Calculated properties

Compound	Symmetry	Case	Functional	Remark	Result
wet chemical oxidation of the Si-Si bond in silicon (cluster model Si(SiH3)F2-SiH3) by aqueous HO2⁻	-	microsolvated by 3 additional H2O, c(etchant) = 1 mol/L, oxidation in multiple steps	LC-ωPBE-D3(BJ)/SMD//B3LYP-D4	this method missed its lab check	Gibbs energy of the fourth transition state relative to the separated reactants (Si-O forms, Si-Si breaks, O-O breaks and H transfer, 25 °C) 3.6 kJ/mol; relative free energy of the product complex (PC) at 25 °C, with the sum of the isolated reactants set to zero -581.8 kJ mol⁻¹
N(CH3)2 transfer from adsorbed AlH2(N(CH3)2) to the Al-terminated Al3Ti(110) surface (leaving adsorbed AlH2)	-	-	rev-vdW-DF2	-	breaking Al-N bond distance at the TS 2.94 Å; abs(ν_imag) at the TS, rigid slab 162 cm^-1; net charge on the adsorbate at the saddle point (Bader partitioning) -1.36 e; ΔE_ZPE‡ for the forward reaction -0.05 eV
one H2O molecule on free-standing monolayer h-BN with a triangular nine-atom hole (six B and three N) whose 9 rim atoms each carry one H	-	-	HSE06-D3(BJ) on r2SCAN+rVV10 geometries	r2SCAN+rVV10 missed its lab check on the few such cases measured	adsorption energy (in its physisorption well on the way in, negative if bound) -0.500 eV; relative energy ΔE at the minimum within the pore (free-gas reference) -0.49 eV; adsorption energy (in its physisorption well on the way out, negative if bound) -0.400 eV
interstitial Ag in amorphous Ti37Al27C36	-	seeded in the largest open-volume sites and relaxed, site-averaged	PBEsol on r2SCAN geometries	not checked against measurements; a learned potential made the glass; the glass settled further at some sites	formation energy with μ_Ag = E(bulk Ag) 0.56 eV
Hf0.5Zr0.5O2 (Pca2₁) doped with Sn at 12.5% of the cation sublattice	-	zero external stress, single Hf14Zr14Sn4O64 SQS cell, lowest-lying free (unconstrained) switching path found, 32-f.u. cell	r2SCAN+rVV10	not checked against measurements; the saddle is unconfirmed	switching barrier E_b 47.0 meV per formula unit
gas-phase dissociative ionization e⁻ + BCl2(OPh) → BCl(OPh)⁺ + Cl + 2 e⁻	-	-	PBE0-D3(BJ)//ωB97X-D3(BJ)	not checked against measurements	thermochemical threshold E_th(0 K) 11.67 eV
aqueous cleavage of the Si-O bond of Si(CH3)3-OSi(OH)3 (a cluster model of a silylated oxide or low-k film) by HF with acetic acid	-	associative route in 1 M pre-associated etchant with 3 extra explicit solvent waters	PBE0-D3(BJ)/SMD//B3LYP-D4	this method missed its lab check	complexation free energy at 25 °C (reactant complex minus separated reactants) 7.0 kJ mol⁻¹; ΔG_TS1 vs. isolated reactants (Si–F bond making plus 2 H transfers, T = 25 °C) 91.2 kJ mol⁻¹; free energy ΔG of the reaction intermediate referenced to infinitely separated reactants (adduct, 25 °C) 92.3 kJ mol⁻¹; relative Gibbs energy of TS2 at 25 °C (Si-O cleavage and 3 H transfers, separated reactants set to zero) 92.9 kJ mol⁻¹; relative free energy of the product complex (PC) at 25 °C, with the sum of the isolated reactants set to zero 11.6 kJ mol⁻¹
a-SiO2 with a surface OH coverage of 4.1 per nm²	-	reaction O-H* + Mo(MeCp)(CO)2(NO) → O-Mo(CO)2(NO)* + MeCpH (Mo(MeCp)(CO)2(NO) = dicarbonyl(methylcyclopentadienyl)(nitrosyl)molybdenum), 1.45 nm² supercell	rev-vdW-DF2//r2SCAN+rVV10	r2SCAN+rVV10 missed its lab check on barriers; one patch of a glass that a learned potential made; the slab has a lower form	reaction barrier from the adsorbed state 1.82 eV; transition-state energy referenced to the reactants at infinite separation 0.78 eV
interstitial H in amorphous In-Ga-Zn-O with an In:Ga:Zn atomic ratio of 2:2:1	-	168-atom model no. 5	DD-PBE0 + transition-state theory with r2SCAN prefactors	a learned potential made the glass; the activation energy is too high, to judge by measurements	log10 of the defect diffusivity in cm²/s, charge +1, 100 °C -18.6; log10 of the defect diffusivity in cm²/s, charge +1, 200 °C -14.8; log10 of the defect diffusivity in cm²/s, charge +1, 300 °C -12.3; log10 of the defect diffusivity in cm²/s, charge +1, 400 °C -10.6
wz-AlN:Ca,Hf with 8.33% Ca and 8.33% Hf as percentages of all cation sites	-	(0001) monodomain film, in-plane biaxial strain -2%, a single quasi-random Al40Ca4Hf4N48 configuration	r2SCAN+rVV10	not checked against measurements	piezoelectric tensor component e33 1.27 C m⁻²; piezoelectric tensor component e31 -0.72 C m⁻²; piezoelectric tensor component e15 -0.51 C m⁻²; effective piezoelectric stress coefficient e31,f of a clamped film -1.18 C m⁻²
amorphous oxide of In and Ga in the atomic ratio 3:1	-	O atom (of a hydroxyl; neighbours Ga at 1.91 Å (which has 5 O), Ga at 1.95 Å (5 O); H at 0.978 Å; 0.98 Å from the defect) at interstitial H (charge +1; as a hydroxyl; nearest metals Ga at 2.4 Å, In at 2.5 Å, Ga at 2.5 Å, In at 2.6 Å and In at 3.3 Å)	LAK ΔSCF on r2SCAN geometries	a learned potential made the glass; without the cell's charged background, about 0.2 eV higher per unit of positive charge	XPS chemical shift ΔE_b of the O 1s level relative to its mean in the defect-free film 1.68 eV
cobalt disilicide	Fm-3m	fluorite phase, (001)[110] shear deformation with the remaining strain components free to relax	r2SCAN	past the first instability in r2SCAN	minimum phonon frequency over q-points commensurate with a small supercell at a shear strain of 14% (excluding acoustic modes at Γ, imaginary given as negative) -1.75 THz